Simulation summary

compound  symmetry  case  theory  average phonon linewidth-to-frequency ratio at 40 K from the Boltzmann transport equation with r2SCAN [%]  relative coherence contribution to the lattice thermal conductivity at 40 K (BTE, r2SCAN) [%]
dicopper telluride  C2/m, no. 12  temperature: 40  Boltzmann equation in r2SCAN+rVV10  0.36  0.10